Calculated properties

the monoclinic ordered Sn0.5Ge0.5S(0 1 0) surface (Cm) (d_slab = 7.9 Å) was studied in DFT (PBE), where its average nearest-neighbor distance ⟨d_NN⟩ equals 2.504 Å, its height difference between the highest and lowest nuclei in the film equals 6.425 Å and its shortest interatomic distance d_min equals 2.420 Å.
Within PET-OMat-S (machine-learned potential), a two-dimensional structure of HfSn3Se2S6 is found to have an in-plane ⟨Y_2D⟩ of 57.75 N/m.